Simulation summary

a-InGaZnO<sub>4</sub> (cooling rate 270 K/ps), O atom (neighbours Ga at 1.89 Å (which has 4 O), Ga at 1.97 Å (4 O), In at 2.16 Å (4 O); 2.27 Å from the defect) at an O vacancy (charge +2; the missing O was bonded to 2 In and 1 Ga; nearest metals Ga at 2.1 Å, In at 2.4 Å, In at 2.8 Å, Ga at 3.5 Å and In at 3.8 Å) / LAK on r²SCAN geometries (remark: such values missed their lab check; a learned potential made the glass; includes a lasting rearrangement of the glass) / ¹⁷O quadrupole coupling C_Q (eQV_zz/h): 3.28 MHz / electric-field-gradient (EFG) asymmetry η: 0.62